Calculated properties

Task: estimate the GGA-PBEsol result for VTaMo2C4 (R-3m, #166).
Answer: bulk modulus 344 GPa

Task: estimate the LDA result for AlSbF6 (C2/m, #12) (remark: doubtful: it includes the strain energy of another functional's geometry).
Answer: formation enthalpy -3.06 eV/atom